Simulation summary

We ran r²SCAN on the Al3Ir8Li3Sn5Ta8(010) surface (space group No. 25) (remark: may be polar) and found that its surface energy is 2.18 J/m².

When BiLaO4 (space group No. 15) is calculated with HSE, the calculated smallest direct band-gap energy Eg,dir is 2.62 eV.

When C6K2Ni2O15 (space group No. 167) is calculated with r²SCAN+U (remark: the magnetic order is undecided), the site magnetic moment (max.) is 1.75 μ_B, the magnetic polarization J is 0.00 T and the energy gain of the FM state over the most stable alternative spin configuration is 0.0 meV per magnetic atom.

We ran r²SCAN on Ca7O32Re8 (space group No. 81) and found that its site magnetic moment (max.) is 0.33 μ_B, its magnetic polarization J is 0.00 T and its energy gain of the FM state over the most stable alternative spin configuration is -2 meV per magnetic atom.

When Ca4O6Ru (space group No. 167) is calculated with r²SCAN, the calculated bandgap is 0.52 eV.

When the (101) surface of SmRu2Si2 (space group P4/nmm) is calculated with r²SCAN, the work function is 3.54 eV.

When HfIn10Nb3 (space group No. 38) is calculated with r²SCAN, the average volume per atom is 22.0 Å^3/atom.

When AgCs2Te4V (space group No. 70) is calculated with r²SCAN+rVV10, the crystal density is 5.01 g cm⁻³, the E_compound − E_competing phases is 22 meV per atom and the crystal binding energy relative to isolated atoms is 3.21 eV per atom.